Calculated properties

the aqueous cleavage of the Mo-O bond of MoO2(OH)-OMoO2OH (a cluster model of MoO3) by H3PO4, 3 further explicit waters, etchant at 1 mol/L, a path on which the metal first binds the new group by r2SCAN-D4/SMD//B3LYP-D4 (remark: this method missed its lab check; the change with temperature is unreliable; the metal has fewer neighbors than in many solids, so may react far more easily than its film; the metal may hold too few waters; ωB97M-V's barriers on metals are below measured ones; forms with a further bridge, which can be much lower, were left out) => log10 of the Eyring rate constant per bond (s⁻¹) at 80 °C and 1 M etchant 8.2
NH$_4$⁺-assisted cleavage by F⁻ of the Si–N bond in a Si(CH$_3$)$_2$(NH$_2$)-NHSiH$_3$ cluster representing SiCN in water, with 3 extra water molecules treated explicitly, 1 mol L⁻¹ preassembled etchant, via an associative pathway by ωB97M-V/C-PCM//B3LYP-D4 (remark: this method missed its lab check; the change with temperature is unreliable; ωB97M-V's Si-N barriers are far below those from measured etch rates) => common logarithm of the transition-state theory (TST) rate per bond per second with 1 molar pre-associated etchant at 80 °C -0.1
oxidation of the Ge–Si bond in GeH$_3$-SiH$_3$ (a cluster model of SiGe) by aqueous H$_2$O$_2$ in the presence of HCl, microsolvated by 3 additional waters, 1 M etchant with its components preassociated, oxidation in a single step by ωB97M-V/C-PCM//B3LYP-D4 (remark: this method missed its lab check; the change with temperature is unreliable; ωB97M-V's barriers for Ge and SiGe are far above those from measured etch rates) => common logarithm of the transition-state theory (TST) rate per bond per second with 1 molar pre-associated etchant at 80 °C -9.7
Si-Si bond cleavage in SiH(SiH$_3$)$_2$-SiH$_3$ (a cluster model of silicon) by OH⁻ in aqueous solution, associative attack at 1 molar etchant, with 6 more water molecules included explicitly by r2SCAN-D4/SMD//B3LYP-D4 (remark: this method missed its lab check; the change with temperature is unreliable) => log10 of the Eyring rate constant per bond (s⁻¹) at 80 °C and 1 M etchant 1.3